Simulation summary

At the DFT (PBEsol) level, tetragonal AuSbSn in P4/nmm shows an electronic DOS in a window of about ±0.2 eV centered on the Fermi energy of 0.410 states/eV per atom, an orientationally averaged unscreened plasma frequency of 6.927 eV, a Drude plasma frequency for light polarized in the basal plane of 7.414 eV, a c-axis unscreened plasma energy of 5.832 eV, an orientationally averaged ρλ figure of merit of 10.53 10⁻¹⁶ Ω m² and a ρλ perpendicular to the c-axis of 9.489 10⁻¹⁶ Ω m².